DFT results

Crystal  Space group  Theory  Calculated largest E_g near the Fermi energy [eV]  Calculated energy separation between the highest filled and lowest empty states [eV]
N8 Sc5 Y3  P2/m  HSEsol  0.846  0.846